Computed values

Compound, Space group, Functional, Average Tl-site bond length (6 nearest neighbors) [angstrom]
TlAlS2, C2/c, r2SCAN meta-GGA, 3.192
TlNbO4, P2/c, HSE06 hybrid DFT, 2.257